Simulation summary

## monoclinic HfO2 (space group P2_1/c), pair made of an interstitial Li atom and La on the Hf site, charge +1, spin 1/2, about C1 symmetry, nucleus: Hf with 7 O at 2.01 to 2.21 Å, 2.21 Å from the atom with the most spin
DD-PBE0 on HSE06 geometries results
remark: the isotropic part lacks core polarization
¹⁷⁷Hf isotropic hyperfine parameter a_iso: -9.49 MHz
dipolar ¹⁷⁷Hf hyperfine coupling constant T (A∥ = a_iso + 2T): -0.39 MHz

## α-quartz SiO2 (space group P3221), Al on Si's site next to interstitial Li, charge -1, spin 1/2, about C1 symmetry, nucleus: Al with 4 O at 1.70 to 1.76 Å and 1 Li at 2.56 Å, part of the defect, 5.06 Å from the atom with the most spin
DD-PBE0 on HSE06 geometries results
remark: this charge is never the stable one
spin density integrated over the atom's Voronoi cell: 0.000 electrons